Simulation summary

When the V_N + 2F defect close to the Al2O3/GaN(0001) interface (0.9 Å into the GaN from interface 2, the N face, (000-1), of GaN against Al2O3) is calculated with HSE06 (remark: one site in one model; includes a wider rearrangement of the stack; its depth differs with its charge; not checked against measurements), the binding energy (positive if bound) relative to 2 separate atoms of interstitial F 5.1 Å into the GaN (Fermi level at mid-gap of GaN) is 8.20 eV and the binding energy (positive if bound) relative to 2 separate atoms of interstitial F 5.1 Å into the GaN (Fermi level at the CBM of GaN) is 4.99 eV.